Calculated properties

[OFR2] Ge2 Si1 Ti6 (P31m, no. 157), Sb_Si defect, 1 in 6: density of states N(E) averaged over approximately EF ± 0.4 eV = 0.687 states/eV per atom
[MACE-MPA-0 (machine-learned potential)] Fe1 La1 P2 Ru1(100) surface (I-4m2, no. 119), 7.8 Å film: γ_surf = 1.39 J m-2
[r²SCAN] Bi1 Sc5 Te4 (C2/m, no. 12), P_Te defect (site 1 of 2), 1 in 12: length of lattice vector a = 7.205 angstrom, b-axis length = 20.80 angstrom, lattice parameter c = 4.158 angstrom, avg. dopant–NN distance (6 neighbors) = 2.536 angstrom, ΔV/V (per-atom volumes) = -1.373 %
[r²SCAN] MoIrSi (Pnma), As substituting for Si, 1 in 8: length of lattice vector a = 6.165 angstrom, b-axis length = 3.900 angstrom, lattice parameter c = 7.094 angstrom, avg. dopant–NN distance (9 neighbors) = 2.592 angstrom, ΔV/V (per-atom volumes) = 0.709 %
[r²SCAN] YScIn6 (P4/mmm): length of lattice vector a = 4.555 angstrom, lattice parameter c = 9.117 angstrom
[r²SCAN] Mg2 Pd3 Zn1 (P4/mmm, no. 123): enthalpy of formation = -0.68 eV/atom
[SOGGA] Au1 Nb8(100) surface (I4/mmm, no. 139), 9.7 Å film: work function = 3.82 eV
[r²SCAN] Cs4TeSSe4 (Cm): average electron effective mass = 0.57 m_e
[r²SCAN] Bi1 Cs2 F6(111) surface (Fm-3m, no. 225), 21.5 Å film: nearest-neighbor distance averaged over all atoms = 2.373 angstrom, z_max − z_min of the slab's atomic positions = 18.47 angstrom, minimum interatomic distance = 2.124 angstrom
[HSE06] Fe1 Ni1(001) surface (I41/amd, no. 141), 12.4 Å film: theoretical band gap = 0.00 eV
[r²SCAN] Ag14 Au1 Bi1 (Amm2, no. 38), Va_Ag^{0} defect (site 5 of 7), 32-atom cell, from the pure elements: formation energy = 0.90 eV
[PBEsol] LaPtPdIn (P-6m2), Ag substituting for Pt, 1 in 8: energy of substitution = 1.05 eV
[PBEsol+SOC] Ho1 Rb1 S2 (R-3m, no. 166) (remark: not the ground state): largest local spin magnetic moment μ_spin = 3.633 μB, magnitude of the largest atomic orbital magnetic moment = 3.802 μB
[r²SCAN+rVV10] Tc2P3 (C2/m), neutral C interstitial, 30-atom cell: density of states N(E) averaged over approximately EF ± 0.4 eV = 0.295 states/eV per atom
[r²SCAN+rVV10] Al1 Mo6 Ti2 (C2/m, no. 12) (remark: doubtful: it includes the strain energy of another functional's geometry): enthalpy of formation = -0.13 eV/atom
[r²SCAN] Mo2Co3Si4 (Imm2), (010) surface, 17.3 Å film: nearest-neighbor distance averaged over all atoms = 2.303 angstrom, z_max − z_min of the slab's atomic positions = 15.57 angstrom, minimum interatomic distance = 2.189 angstrom
[DD-PBE0] As5 Ga6 Sb1 (Pm, no. 6), In_Ga defect (site 2 of 6), 1 in 24: theoretical largest spacing between adjacent energy levels near the Fermi level = 0.375 eV, theoretical energy separation between the highest filled and lowest empty states = 0.375 eV
[v2-sregTM] Al2 Co8 Mo1 Nb1 (P3m1, no. 156), Va_Co^{0} defect (site 1 of 4), 36-atom cell: density of states N(E) averaged over approximately EF ± 0.4 eV = 1.128 states/eV per atom, degree of spin polarisation around EF = -36.00 %, total spin magnetic moment of the cell = 33.39 μB, largest local spin magnetic moment μ_spin = 1.578 μB
[HSE06] Au2 In1 Mg3(110) surface (Pmc21, no. 26), 4.0 Å film: work function = 3.71 eV
[LDA] In7 N1 P6 (Cm, no. 8), Si_In defect (site 3 of 7), 1 in 21 (remark: doubtful: it includes the strain energy of another functional's geometry): energy of substitution = 0.37 eV
[HSE06] In3 Sc2 Sr1 (P4/mmm, no. 123) (remark: doubtful: it includes the strain energy of another functional's geometry): enthalpy of formation = -0.46 eV/atom
[rVV10] Ga8 S2 Se5 Te1 (P1, no. 1), P_S defect (site 1 of 2), 1 in 4 (remark: doubtful: the moment doesn't fit the electron count, so bands are partly filled on this k-mesh): total spin magnetic moment of the cell = 0.548 μB, largest local spin magnetic moment μ_spin = 0.062 μB
[r²SCAN] Al3 As1 Sb2 (Pm, no. 6), Mg_Al defect (site 4 of 6), 1 in 12: length of lattice vector a = 7.385 angstrom, b-axis length = 4.273 angstrom, lattice parameter c = 10.44 angstrom, avg. dopant–NN distance (4 neighbors) = 2.682 angstrom, ΔV/V (per-atom volumes) = 1.068 %
[LDA] Hg3ZnS2Se2 (Pmm2), Br substituting for Se, 1 in 8: theoretical energy separation between the highest filled and lowest empty states = 0.000 eV